{"formula": "4H-SiC", "case": "P(Si)-C(i) complex, 4H polytype, charge +1, spin 1, on the hexagonal site of Si, about Cs symmetry, nucleus: C with 4 Si at 1.84 to 1.90 Å, 3.67 Å from the atom with the most spin, mean of 2 alike", "xc": "r2SCAN on HSE06 geometries", "remark": "in a test radical the isotropic part was over 25% off the all-electron value", "¹³C Fermi contact term a [MHz]": 14.6, "dipolar part of the ¹³C hyperfine interaction, (A∥ − A_iso)/2 [MHz]": 1.73}
{"formula": "C", "sg": "Fd-3m, No. 227", "case": "O(C), charge +1, spin 1/2, about C3v symmetry, nucleus: C with 4 C at 1.53 to 1.54 Å, 3.71 Å from the atom with the most spin, mean of 3 alike", "xc": "DFT-HSE06", "¹³C Fermi contact term a [MHz]": 10.9, "dipolar part of the ¹³C hyperfine interaction, (A∥ − A_iso)/2 [MHz]": 1.41, "spin density integrated over the atom's Voronoi cell [electrons]": 0.010, "s-projected spin magnetization within the atom's PAW sphere [electrons]": 0.002, "spin-up minus spin-down p occupation in the atom's PAW sphere [electrons]": 0.005}